MACE-MPA-0 (machine-learned potential) gives Ni3Pt2Fe3Mn2 [P4mm] (remark: not the ground state) a formation energy of -0.1 eV/atom.
r2SCAN+SOC predicts that AuIr2Ta2 [P4/mbm] has a formation energy of -0.5 eV/atom.
DFT (PBEsol) predicts that SnCu2Hf2SiAsP [I2_12_12_1] has a formation energy of -0.5 eV/atom.
PET-OMAD-S (machine-learned potential) predicts that Pt2Se3S [P2/m] (remark: doubtful: it includes the strain energy of another functional's geometry) has a formation energy of -0.4 eV/atom.
DFT (PBEsol) predicts that Hg3BeS4 [I-42m] has a formation energy of -0.4 eV/atom.
DFT (PBEsol) gives TiTa5Ni2 [P-4m2] a formation energy of -0.1 eV/atom.
optB88-vdW predicts that LaFeSi2 [Cmcm] (remark: doubtful: it includes the strain energy of another functional's geometry) has a formation energy of -0.6 eV/atom.
DFT (LDA) predicts that ZnCdMgSe2S [C2] has a formation energy of -0.9 eV/atom.
SG4 predicts that Au3Pt2 [R-3m] (remark: doubtful: it includes the strain energy of another functional's geometry) has a formation energy of 0.0 eV/atom.
DFT (LDA) gives AlCo2Ge2 [P-3m1] (remark: doubtful: it includes the strain energy of another functional's geometry) a formation energy of -0.4 eV/atom.
DFT (PBEsol) predicts that Pt3MnSb8 [R-3] (remark: not the ground state) has a formation energy of -0.3 eV/atom.
rev-vdW-DF2 gives GaIn3TeSe2S [P2/m] a formation energy of -0.4 eV/atom.
vdW-DF-C09 gives Cu2PdHf2 [P4/mbm] (remark: doubtful: it includes the strain energy of another functional's geometry) a formation energy of -0.3 eV/atom.
SevenNet-l3i5 (machine-learned potential) gives ZnRh3Nb2 [P4/mmm] a formation energy of -0.4 eV/atom.
r2SCAN+SOC predicts that HfCu2S2Se [C2/m] (remark: doubtful: it includes the strain energy of another functional's geometry) has a formation energy of -1.0 eV/atom.
hybrid DFT (HSE06) gives Hf3Co2Ge3 [Cmcm] a formation energy of -0.6 eV/atom.
DFT (r2SCAN) gives CoTa4P [P4/mcc] a formation energy of -0.5 eV/atom.
r2SCAN+rVV10 predicts that W3MoO12 [Cm] has a formation energy of -2.2 eV/atom.
BEEF-vdW predicts that Sr6S5Se [C2/m] (remark: doubtful: it includes the strain energy of another functional's geometry) has a formation energy of -2.3 eV/atom.
DFT (LDA) gives Ni4MgP2 [R-3m] (remark: doubtful: it includes the strain energy of another functional's geometry) a formation energy of -0.5 eV/atom.
DFT (PBEsol) gives BaSrZnBi2 [Cmc21] a formation energy of -0.7 eV/atom.
r2SCAN+SOC gives Hf2ZrIn3 [Cmmm] a formation energy of -0.3 eV/atom.
DFT (r2SCAN) predicts that Mn3FeSn2F12 [C2] has a formation energy of -2.6 eV/atom.
DFT (r2SCAN) gives CuAgSr [I-4m2] a formation energy of -0.1 eV/atom.
PET-OMat-S (machine-learned potential) gives Ga5InZn2Sr2 [C2] a formation energy of -0.4 eV/atom.
DFT (LDA) gives Sc5Sb4Se [Immm] (remark: doubtful: it includes the strain energy of another functional's geometry) a formation energy of -1.2 eV/atom.
DFT (PBEsol) predicts that Ir2Na2RbK3Br12 [Cm] has a formation energy of -1.3 eV/atom.
DFT (PBEsol) predicts that Ni5MnPd2Pt4Fe4 [P2/m] has a formation energy of -0.1 eV/atom.
DFT (r2SCAN) predicts that CrMoW2C3N [P1] (remark: doubtful: the cells may be in different spin or electronic states, so their differences needn't come from the stated change) has a formation energy of -0.1 eV/atom.
r2SCAN+D3(BJ) predicts that a two-dimensional structure of Nb2PtSe6 [C2/m] (1 ML) has a formation energy of -0.7 eV/atom.
DFT (LDA) gives Al2CdZnAg4Te8 [C2] (remark: doubtful: it includes the strain energy of another functional's geometry) a formation energy of -0.1 eV/atom.
DFT (LDA) predicts that HfCl2Br2 [P2/c] (remark: doubtful: it includes the strain energy of another functional's geometry) has a formation energy of -1.9 eV/atom.